Computed values

RuCoAl (Cmcm) by DFT-r2SCAN -> softest optical mode frequency at q = 0 (negative if unstable) 43.45 cm⁻¹
TiMo$_2$Pt (P4$_2$/mmc) by DFT (LDA) (remark: doubtful: it includes the strain energy of another functional's geometry) -> E$_f$ -0.3 eV/atom
GaAl2P2As (P3m1), +1.5% biaxial strain in the (0001) plane by GFN1-xTB (tight binding) -> E$_{strain}$ 4.050 meV/atom, average in-plane stress (tensile positive) 1.978 GPa
Ti$_4$NiPd (P4/mmm) by DFT-r2SCAN -> volume 15 Å³/atom
Ga$_2$AlP$_2$As (Imm2), +3% biaxial strain parallel to (010), zero out-of-plane strain by HSE12 -> theoretical smallest valence-to-conduction band gap at the same k-point 2.338 eV
LuInN$_2$ (I4$_1$/amd) by vdW-DF-cx -> theoretical smallest valence-to-conduction band gap at the same k-point 1.015 eV
CsKTa$_2$O$_6$ (Fm$\bar{3}$m) by DFT-PBEsol (remark: doubtful) -> harmonic mean of the directional hole effective masses 1.414 m₀
Mg$_3$Ti$_2$Ru (P4/mmm) by TM -> volume 18 Å³/atom
Mg4SeTe3 (Pm) by DFT-PBEsol -> E$_f$ -0.9 eV/atom
Ag8SF6 (R-3) by SG4 -> E$_f$ -0.7 eV/atom
FrNa3I4 (Cmmm) by DFT-HSE06 -> theoretical band-gap energy 4.1 eV
MgCd3Te4 (Pmm2), +2.4% shear strain between [001] and [010] by PET-OMat-S (machine-learned potential) (remark: without LO-TO splitting) -> highest-frequency Γ mode without LO–TO splitting 242 cm⁻¹
NbCdI$_4$ (C2/m) by rVV10 -> softest optical mode frequency at q = 0 (negative if unstable) 42.15 cm⁻¹
TaNbGe$_2$Si$_2$ (C2/m) by optB88-vdW -> E$_f$ -0.1 eV/atom
TaCoRh$_2$ (P4/mmm) by HISS (remark: without LO-TO splitting) -> highest-frequency Γ mode without LO–TO splitting 281 cm⁻¹
Ba$_2$AuSb (Fm$\bar{3}$m) by GW (G0W0 from r2SCAN) -> theoretical smallest valence-to-conduction band gap at the same k-point 1.526 eV